Calculations on the recoil ejection of H from the surface of H-terminated Si(100)-(2×1) (one H per dimer atom) after addition of 3.4 HCl per nm² (3.711 eV H recoil perpendicular to and away from the surface, site 2.10 Å below the outermost atom, 1 H–Si surface bond, cell area 1.18 nm², 0 K, one run) with r2SCAN molecular dynamics yield a rise of the H (at 2.14 fs) of 0.53 Å, a rise of the H (at 4.96 fs) of 1.05 Å, a rise of the H (at 9.23 fs) of 1.56 Å, a rise of the H (at 15.25 fs) of 2.04 Å, a rise of the H (at 22.88 fs) of 2.50 Å and a rise of the H (at 33.13 fs) of 3.03 Å.